DFT results

[r²SCAN] Ca5(PO4)3Br (P6_3/m): electron density of states mass = 0.50 m_e, effective density of conduction states at 300 K = 9e+18 per cm³, distance to the next conduction band = 0.15 eV, hole mass = 0.82 m_e, hole density of states mass = 4.8 m_e, effective density of valence states at 300 K = 2.7e+20 per cm³
[GW (G₀W₀@r²SCAN)] beta-HfMo2O8 (C2/c): calculated least direct gap = 4.93 eV, quasiparticle weight at valence top = 0.75, quasiparticle weight at conduction bottom = 0.78, calculated band gap with spin-orbit coupling = 4.84 eV, calculated least direct gap with spin-orbit coupling = 4.93 eV
[r²SCAN+U] CaMn2O4 (P-1): distance to the next valence band of its spin = 0.65 eV
[r²SCAN] Zr2Cu2Ga (P4/mbm): nearest neighbours (Cu–Cu) = 2.43 Å, nearest neighbours (Cu–Ga) = 2.58 Å, nearest neighbours (Zr–Cu) = 2.69 Å
[r²SCAN+rVV10] CH7NO (Pbca): energy above hull = 82 meV/atom, cohesive energy = 3.63 eV/atom, density = 1.10 g/cm³
[r²SCAN] AgGa3Al4 (Imm2): width of hyperbolic range = 0.00 eV, mean interband ε2 from 800 to 2500 nm = 105
[r²SCAN] La2Si2O7 (C2/m): calculated least direct gap slope with log volume = -3.74 eV, hydrostatic bulk modulus = 113 GPa
[HSE06] Fr3Ag2F9 (P-3m1): sizes of the largest moments within atomic spheres (Ag) = 0.88 μB, sizes of the largest moments within atomic spheres (F) = 0.25 μB
[GW (G₀W₀@r²SCAN)] Ag2CdSiTe3Se (Cm): calculated band gap = 1.25 eV
[r²SCAN+rVV10] SnF4 (I4/mmm): mean electron effective mass = 0.57 m_e
[r²SCAN+U] DyMnO3 (Pnma): electron density of states mass = 2.1 m_e, effective density of conduction states at 300 K = 7.6e+19 per cm³, distance to the next conduction band of its spin = 0.43 eV, distance to the conduction bottom of the other spin = 1.90 eV, hole mass = 2.6 m_e, hole density of states mass = 2.7 m_e
[r²SCAN] CaNbRh2 (P4/mmm) (remark: metallic, and in good metals electrons carry most of the heat): bulk over shear modulus = 2.60, longitudinal sound speed = 4.76 km/s, transverse sound speed = 2.40 km/s, mean sound speed = 2.69 km/s, Debye temperature = 304 K, minimum lattice thermal conductivity = 0.76 W/(m K)
[r²SCAN+rVV10] K2AgIrBr6 (R-3): electron mass (in the ab plane) = 0.72 m_e, electron mass (along c) = 0.60 m_e
[r²SCAN+rVV10] Ba4Bi2N (I4/mmm): magnetisation = 0.031 T, spin polarisation at Fermi level = -24 %
[r²SCAN] Nd3Rh4Ge13 (Pm-3n): volume = 18.6 Å³/atom
[r²SCAN] Y2Ir4ZnSn3 (P-4m2): formation energy = -0.56 eV/atom
[r²SCAN+U+rVV10] TlCoIrCl6 (C2): mean electron effective mass = 30.00 m_e
[r²SCAN] Ca2MgBiN (P4/mmm): calculated band gap = 0.00 eV
[r²SCAN] GdGaO3 (R-3c): net magnetic moment = 0.00 μB/atom
[r²SCAN+rVV10] BaAgCrTe3 (P2_1/m): bulk over shear modulus = 2.08, longitudinal sound speed = 3.22 km/s, transverse sound speed = 1.74 km/s, mean sound speed = 1.95 km/s, Debye temperature = 189 K, minimum lattice thermal conductivity = 0.40 W/(m K)
[r²SCAN shifted to the HSE06 gap] RbBaRhF6 (F-43m): onset of direct absorption at 10 per μm = 8.02 eV, direct absorption at 589 nm = 0.00 per μm, efficiency of an ideal solar cell 0.5 μm thick by direct absorption = 0.0 %
[r²SCAN] YZr5N4 (C2/m): shear modulus = 105 GPa, Young's modulus = 263 GPa, Poisson ratio = 0.25, density = 6.59 g/cm³, hydrostatic bulk modulus = 178 GPa, universal anisotropy index = 0.14
[r²SCAN+rVV10] CsUTiTe5 (Pmma): formation energy = -1.02 eV/atom
[r²SCAN] Rb2MgHf2O6 (R-3): volume = 15.7 Å³/atom
[r²SCAN+rVV10] M-SbOF: hole mass (along a) = 1.9 m_e, hole mass (along b) = 3.4 m_e, hole mass (along c) = 6.6 m_e
[HSE06] TlV5Se8 (Cm): calculated least direct gap = 0.90 eV, calculated band gap with spin-orbit coupling = 0.82 eV
[HSE06] Y2O3 (Pbca): calculated band gap = 6.10 eV; vs measured: Y2O3 (Ia-3): band gap 5.6 eV (approximate)
[r²SCAN] Li2ScCl5 (Cmcm): formation energy = -2.20 eV/atom
[r²SCAN+rVV10] Na2Te (Fm-3m): bulk modulus = 22 GPa
[r²SCAN+U] CrVO4-type VPO4: hole mass (along b) = 6.7 m_e, hole mass (along c) = 7.0 m_e, hole mass (along a) = 9.2 m_e
[r²SCAN] MgZnGa (C2/m): states at the Fermi level per eV per atom of its element (Zn 3d) = 0.010, states at the Fermi level per eV per atom of its element (Ga 4s) = 0.061, states at the Fermi level per eV per atom of its element (Ga 4p) = 0.41
[r²SCAN] Rh4Ga3Ge (P4/mmm): volume = 13.7 Å³/atom